Computed values

| Crystal | Symmetry | Case | Functional | Remark | Result |
|---|---|---|---|---|---|
| Ta₄B₃ | Cmcm, orthorhombic | - | DFT-r2SCAN | - | heat of formation -0.77 eV/atom |
| BaRuF6 | R-3 | - | DFT-r2SCAN | - | calculated energy band gap 0.56 eV |
| Y₂BC₂H | Pnma, orthorhombic | (111) surface plane | DFT-r2SCAN | may be polar | surface formation energy 1.48 J/m² |
| RbOs(BO₃)₂ | R3̄, rhombohedral | - | DFT-r2SCAN | - | magnetic moment per atom 0.00 Bohr magnetons per atom |